{"formula": "cubic OsAl", "sg": "Pm-3m, #221", "case": "Be atom occupying an Al lattice site (BeAl)", "xc": "DFT (r2SCAN)", "q_Bader(Be) [e]": 1.59, "μ(Be) [μB]": 0, "Ω_rel [Å^3]": -4.6, "closest Be-Os contact [angstrom]": 2.52, "closest Be-Al contact [angstrom]": 3.01}
{"formula": "hexagonal boron nitride", "case": "Be–H complex (Be_B–H_i), at the measured lattice, charge 0, atom: Be with 3 N at 1.53 to 1.65 Å, part of the defect", "xc": "DFT (r2SCAN)", "ground-state partial charge on beryllium from Bader analysis [e]": 1.66}
{"formula": "cubic trinickel silicide (Ni3Si)", "sg": "Pm-3m, #221", "case": "interstitial Be (Be_i) diffusion", "xc": "DFT (r2SCAN)", "QTAIM charge of Be in the ground-state configuration [e]": 1.48, "Be magnetic moment in the lowest-energy configuration [μB]": 0, "ground-state relaxation volume [Å^3]": 12.5, "minimum Be-Ni distance in the ground state [angstrom]": 1.91, "minimum Be-Si distance in the ground state [angstrom]": 2.13}
{"formula": "cubic scandium trialuminide (Al3Sc)", "sg": "Pm-3m, #221", "case": "Be diffusing by the vacancy mechanism, on the Al sublattice, in a pair with one Al vacancy", "xc": "DFT (r2SCAN)", "Bader charge on Be at the saddle point [e]": -0.07, "μ(Be) at the transition state [μB]": 0, "transition-state relaxation volume [Å^3]": -2.6, "minimum Be-Al distance at the transition state [angstrom]": 2.73, "minimum Be-Sc distance at the transition state [angstrom]": 2.83}
{"formula": "cubic ruthenium monosilicide (RuSi)", "sg": "Pm-3m, #221", "case": "interstitial Be atom (Be_i)", "xc": "DFT (r2SCAN)", "q_Bader(Be) [e]": 1.39, "μ(Be) [μB]": 0, "Ω_rel [Å^3]": 13.2, "closest Be-Si contact [angstrom]": 1.93, "closest Be-Ru contact [angstrom]": 2.15}
{"formula": "orthorhombic molybdenum mononitride (MoN)", "sg": "Pnma, #62", "case": "interstitial Be (Be_i) diffusion, b < c < a", "xc": "DFT (r2SCAN)", "Bader charge on Be at the saddle point [e]": 1.31, "μ(Be) at the transition state [μB]": 0, "transition-state relaxation volume [Å^3]": 12.9, "minimum Be-N distance at the transition state [angstrom]": 1.43}
{"formula": "wurtzite AlN", "sg": "P63mc", "case": "Be on Al's site next to Ge on Al's site, charge 0, atom: Be with 4 N at 1.80 to 1.92 Å, part of the defect", "xc": "DFT (r2SCAN)", "ground-state partial charge on beryllium from Bader analysis [e]": 1.71}
{"formula": "W2C", "sg": "P-31m", "case": "Be migration by the interstitial mechanism", "xc": "DFT (r2SCAN)", "QTAIM charge of Be in the ground-state configuration [e]": 1.15, "Be magnetic moment in the lowest-energy configuration [μB]": 0, "ground-state relaxation volume [Å^3]": 6.2, "minimum Be-C distance in the ground state [angstrom]": 1.84, "minimum Be-W distance in the ground state [angstrom]": 2.24}
{"formula": "Mo3Al", "sg": "Pm-3n", "case": "Be migration by the vacancy mechanism, starting from Be on Mo's site and a vacancy of Mo, whose lowest pair has Be moved to Al's site", "xc": "DFT (r2SCAN)", "QTAIM charge of Be in the ground-state configuration [e]": 0.62, "Be magnetic moment in the lowest-energy configuration [μB]": 0, "ground-state relaxation volume [Å^3]": -7.8, "minimum Be-Al distance in the ground state [angstrom]": 2.62, "minimum Be-Mo distance in the ground state [angstrom]": 2.64}